{"compound": "HfTa4Si3", "space_group": "I4/mcm", "method": "DFT-PBEsol", "single-crystal elastic constant C33 [GPa]": 321.1, "single-crystal elastic constant C44 [GPa]": 74.32, "ν_VRH": 0.285, "isotropic aggregate V_P [km s⁻¹]": 5.154, "transverse acoustic velocity v_T in polycrystalline form [km s⁻¹]": 2.828, "Debye temperature (elastic) [K]": 373.2}
{"compound": "Nb4Sn3", "space_group": "I4/mmm", "method": "DFT-PBEsol", "single-crystal elastic constant C33 [GPa]": 230.6, "single-crystal elastic constant C44 [GPa]": 79.95, "ν_VRH": 0.282, "isotropic aggregate V_P [km s⁻¹]": 5.262, "transverse acoustic velocity v_T in polycrystalline form [km s⁻¹]": 2.898, "Debye temperature (elastic) [K]": 359.3}
{"compound": "CdSiSb2", "space_group": "I-42d", "method": "DFT-PBEsol", "single-crystal elastic constant C33 [GPa]": 68.43, "single-crystal elastic constant C44 [GPa]": 32.62, "ν_VRH": 0.296, "isotropic aggregate V_P [km s⁻¹]": 3.951, "transverse acoustic velocity v_T in polycrystalline form [km s⁻¹]": 2.128, "Debye temperature (elastic) [K]": 228.3}
{"compound": "LaPt4Zn2Al", "space_group": "R-3m", "method": "DFT-PBEsol", "single-crystal elastic constant C33 [GPa]": 175.9, "single-crystal elastic constant C44 [GPa]": 27.95, "ν_VRH": 0.378, "isotropic aggregate V_P [km s⁻¹]": 3.786, "transverse acoustic velocity v_T in polycrystalline form [km s⁻¹]": 1.675, "Debye temperature (elastic) [K]": 218.5}